Computed values

aqueous species Bi(NO3)(OH)(H2O)5⁺, distorted pentagonal bipyramidal, singlet, ligand bound by 1 O; ligand, in any protonation state: nitrate by B3LYP-D4/C-PCM with no outer waters -> highest harmonic frequency 3822 cm^-1
aqueous [Sc(C3H3O4)(H2O)5]²⁺, pentagonal bipyramidal, singlet, ligand bound by 2 carboxyl O, protonated at carboxyl O; ligand, in any protonation state: malonate by B3LYP-D4/C-PCM with no outer waters -> highest harmonic frequency 3820 cm^-1
aqueous [Bi(C6H5O2)(H2O)6]²⁺ ion, distorted pentagonal bipyramidal, singlet, ligand bound by 1 phenolic O, protonated at phenolic O; ligand, in any protonation state: catecholate by B3LYP-D4/C-PCM with no outer waters -> highest harmonic frequency 3833 cm^-1
aqueous species MgBr(H2O)5⁺, octahedral coordination, spin singlet by B3LYP-D4/C-PCM with no outer waters -> highest harmonic frequency 3837 cm^-1
[Mn(NH3)5(H2O)]³⁺ in aqueous solution, oct., mult. = 5 by B3LYP-D4/C-PCM with no outer waters -> highest harmonic frequency 3824 cm^-1
aqueous [Rh(C3H4N2)(OH)(H2O)4]²⁺ ion, octahedral, singlet, ligand bound by 1 ring N, protonated at ring N; ligand, in any protonation state: imidazole by B3LYP-D4/C-PCM with no outer waters -> highest harmonic frequency 3793 cm^-1
[In(H2PO4)3(H2O)3] dissolved in water, octahedral, singlet, ligand bound by 3 phosphoryl O, protonated at phosphoryl O ×6; ligand, in any protonation state: phosphate by B3LYP-D4/C-PCM with no outer waters -> highest harmonic frequency 3779 cm^-1
aqueous species As(C2O4)(OH)2⁻, seesaw, singlet, ligand bound by 2 carboxyl O; ligand, in any protonation state: oxalate by B3LYP-D4/C-PCM with no outer waters -> highest harmonic frequency 3767 cm^-1